Computed values

Q: What does r²SCAN give for Y₂AsSb [#187]?
A: The density ρ is 5.620 g/cc, the mean nearest-neighbour (NN) spacing is 2.997 angstrom, the cell parameter a is 4.223 angstrom and the c-axis length is 28.65 angstrom.

Q: What does PBEsol+DMFT give for BaCo₂Ge [#194] (P = 1.5 GPa)?
A: The maximum long-time d-shell magnetic moment in the paramagnetic phase is 0.486 μB, the largest instantaneous d-electron local moment is 1.423 μB and the quasiparticle mass renormalization is 1.772.

Q: What does TPSSh give for Ba₂UCrO₆ [#225]?
A: The maximum atom-resolved spin moment is 2.739 μB.

Task: estimate the HSE result for CsRbAgBi [#40].
Answer: shear sound speed (polycrystalline) 1.041 km s⁻¹ and elastic-constant Debye temperature T_D 98.94 K